First-principles data

GGA-PBEsol run on K2NiF4-type Sr2RuO4, Re on the Ru site (Re_Ru), 1 in 5 finished: DOS within ~0.4 eV of E_F = 0.369 states/eV per atom, spin polarisation near the Fermi level = -1.26 %, net magnetic moment of the simulation cell (spin only) = 1.721 μB, largest single-site spin moment (m_max) = 0.245 μB
LDA run on WIr3 (#221), neutral Ir antisite on the W site (Ir_W), 32-atom cell finished: DOS within ~0.4 eV of E_F = 0.749 states/eV per atom